DFT results

transition state for diffusion of F into the Si-terminated C54-TiSi2(111) surface, axes a < b < c, 1.5 F atoms/nm², between its most stable site on the surface and that up to 2.15 Å deep; rev-vdW-DF2 (remark: the clean surface is partly reconstructed); lower frequency of the two F modes orthogonal to the reaction coordinate in a rigid host: 323 cm^-1; frequency ν of the stiffer of the two F vibrations perpendicular to the diffusion path, host held fixed: 468 cm^-1